At the r2SCAN+rVV10 level, La5PdSe8 (#82) shows a mean electron mass of 7.90 m_e.

At the r²SCAN level, YCo2Ga2 (P4/nmm) shows an energy of formation of -0.3 eV/atom.

At the r²SCAN level, NbPdP (#62) shows a reflectance (450 nm) of 45 %, a reflectance (550 nm) of 49 %, a reflectance (633 nm) of 50 % and a reflectance (650 nm) of 50 %.

At the r2SCAN+rVV10 shifted to the HSE06 gap level, Tl2GeAs2S6 (#147) shows a calculated onset above band gap of 0.16 eV, an onset of direct absorption at 10 per μm of 2.05 eV, a direct absorption at 589 nm of 12 per μm and an efficiency of an ideal solar cell 0.5 μm thick by direct absorption of 27.1 %.